{"compound": "the gas-phase dissociative electron attachment e⁻ + Sc(OH)(OiPr)2 → Sc(OH)(OiPr) + OiPr⁻", "method": "PBE0-D3(BJ)//ωB97X-D3(BJ)", "remark": "not checked against measurements", "thermochemical threshold Eth(0 K) [eV]": 3.15}
{"compound": "gas-phase ion-pair formation e⁻ + Se(NEt2)(OH) → Se(NEt2)⁺ + OH⁻ + e⁻", "method": "r2SCAN-D4//ωB97X-D3(BJ)", "remark": "not checked against measurements", "thermochemical threshold Eth(0 K) [eV]": 8.31}
{"compound": "gas-phase ion-pair formation e⁻ + Co(C2Me2)(CO)2(NO) → Co(C2Me2)(CO)2⁺ + NO⁻ + e⁻", "system": "C2Me2: 2-butyne", "method": "B2GP-PLYP-D3(BJ)//ωB97X-D3(BJ)", "remark": "not checked against measurements", "thermochemical threshold Eth(0 K) [eV]": 7.59}
{"compound": "the gas-phase dissociative electron attachment e⁻ + Nb(SiMe3)Cl4 → NbCl4⁻ + SiMe3", "method": "PBE0-D3(BJ)//ωB97X-D3(BJ)", "remark": "not checked against measurements", "thermochemical threshold Eth(0 K) [eV]": -0.98}
{"compound": "gas-phase dissociative ionization e⁻ + SnCl2(NEtMe) → SnCl2⁺ + NEtMe + 2 e⁻", "method": "CCSD(T)//ωB97X-D3(BJ)", "remark": "not checked against measurements", "thermochemical threshold Eth(0 K) [eV]": 11.08}
{"compound": "the gas-phase dissociative electron attachment e⁻ + SeH(OSiMe3) → SeH + OSiMe3⁻", "method": "PBE0-D3(BJ)//ωB97X-D3(BJ)", "remark": "not checked against measurements", "thermochemical threshold Eth(0 K) [eV]": -0.15}
{"compound": "the gas-phase dissociative electron attachment e⁻ + Pd(OH)(Me-amd) → Pd(Me-amd) + OH⁻", "system": "Me-amd: N,N'-dimethylacetamidinato", "method": "ωB97M-V//ωB97X-D3(BJ)", "remark": "not checked against measurements", "thermochemical threshold Eth(0 K) [eV]": 1.14}
{"compound": "gas-phase dissociative electron attachment e⁻ + LaCp2(SH) → LaCp2⁻ + SH", "method": "r2SCAN-D4//ωB97X-D3(BJ)", "remark": "not checked against measurements; a ground state's spin is unsure", "thermochemical threshold Eth(0 K) [eV]": 3.40}
{"compound": "gas-phase dissociative ionization e⁻ + P(SiMe3)Cl2 → P(SiMe3)Cl + Cl⁺ + 2 e⁻", "method": "CCSD(T)//ωB97X-D3(BJ)", "remark": "not checked against measurements", "thermochemical threshold Eth(0 K) [eV]": 16.23}
{"compound": "the gas-phase ion-pair formation e⁻ + TiCl3(dmae) → TiCl3⁻ + dmae⁺ (rearranged) + e⁻", "system": "dmae: 2-dimethylaminoethoxo", "method": "r2SCAN-D4//ωB97X-D3(BJ)", "remark": "not checked against measurements", "thermochemical threshold Eth(0 K) [eV]": 7.56}
{"compound": "dissociative electron ionisation of an isolated GeCl3(NSi2H6) molecule giving neutral GeCl2(NSi2H6), Cl⁺ and 2 outgoing electrons", "method": "CCSD(T)//ωB97X-D3(BJ)", "remark": "not checked against measurements", "thermochemical threshold Eth(0 K) [eV]": 16.85}
{"compound": "gas-phase dissociative ionization e⁻ + GaH2(hmds) → GaH(hmds) + H⁺ + 2 e⁻", "system": "hmds: bis(trimethylsilyl)amido", "method": "ωB97M-V//ωB97X-D3(BJ)", "remark": "not checked against measurements", "thermochemical threshold Eth(0 K) [eV]": 16.83}
{"compound": "gas-phase dissociative electron attachment e⁻ + Mg(EtCp)(NH2) → Mg(NH2)⁻ + EtCp", "method": "PBE0-D3(BJ)//ωB97X-D3(BJ)", "remark": "not checked against measurements", "thermochemical threshold Eth(0 K) [eV]": 2.36}
{"compound": "gas-phase dissociative ionization e⁻ + V(SMe)4 → V(SMe)3 + SMe⁺ (rearranged) + 2 e⁻", "method": "B2GP-PLYP-D3(BJ)//ωB97X-D3(BJ)", "remark": "not checked against measurements", "thermochemical threshold Eth(0 K) [eV]": 11.11}
{"compound": "gas-phase dissociative ionization e⁻ + SeH(NHtBu) → Se(NHtBu)⁺ + H + 2 e⁻", "method": "ωB97M-V//ωB97X-D3(BJ)", "remark": "not checked against measurements", "thermochemical threshold Eth(0 K) [eV]": 10.49}
{"compound": "gas-phase dissociative electron attachment e⁻ + Zr(NCO)(NMe2)3 → Zr(NCO)(NMe2)2 + NMe2⁻", "method": "r2SCAN-D4//ωB97X-D3(BJ)", "remark": "not checked against measurements", "thermochemical threshold Eth(0 K) [eV]": 3.22}
{"compound": "gas-phase dissociative electron attachment e⁻ + LaCl2(NHtBu) → LaCl2 + NHtBu⁻", "method": "B2GP-PLYP-D3(BJ)//ωB97X-D3(BJ)", "remark": "not checked against measurements", "thermochemical threshold Eth(0 K) [eV]": 3.29}
{"compound": "gas-phase dissociative ionization e⁻ + Pt(CO)2(NMe3) → Pt(CO)2 + NMe3⁺ + 2 e⁻", "method": "B2GP-PLYP-D3(BJ)//ωB97X-D3(BJ)", "remark": "not checked against measurements", "thermochemical threshold Eth(0 K) [eV]": 8.47}
{"compound": "gas-phase dissociative ionization e⁻ + VCl3(NMe2) → VCl3 + NMe2⁺ (rearranged) + 2 e⁻", "method": "ωB97M-V//ωB97X-D3(BJ)", "remark": "not checked against measurements; unsure, as CCSD(T) disagrees", "thermochemical threshold Eth(0 K) [eV]": 8.30}
{"compound": "gas-phase dissociative ionization e⁻ + Pt(NH2)(acac) → Pt(acac)⁺ + NH2 + 2 e⁻", "system": "acac: acetylacetonato", "method": "PBE0-D3(BJ)//ωB97X-D3(BJ)", "remark": "not checked against measurements", "thermochemical threshold Eth(0 K) [eV]": 10.54}
{"compound": "EI fragmentation Cr(CO)5(NH3) + e⁻ → [CO]⁺ + Cr(CO)4(NH3) + 2e⁻ (gas phase)", "method": "B2GP-PLYP-D3(BJ)//ωB97X-D3(BJ)", "remark": "not checked against measurements", "thermochemical threshold Eth(0 K) [eV]": 15.68}
{"compound": "EI fragmentation Cr(CO)4(N2) + e⁻ → [N2]⁺ + Cr(CO)4 + 2e⁻ (gas phase)", "method": "r2SCAN-D4//ωB97X-D3(BJ)", "thermochemical threshold Eth(0 K) [eV]": 16.61}
{"compound": "gas-phase ion-pair formation e⁻ + SiEt3Cl → SiEt3⁺ + Cl⁻ + e⁻", "method": "CCSD(T)//ωB97X-D3(BJ)", "remark": "not checked against measurements", "thermochemical threshold Eth(0 K) [eV]": 7.59}
{"compound": "gas-phase dissociative electron attachment e⁻ + SnMe2(iPr) → SnMe2⁻ + iPr", "method": "CCSD(T)//ωB97X-D3(BJ)", "remark": "not checked against measurements", "thermochemical threshold Eth(0 K) [eV]": 0.62}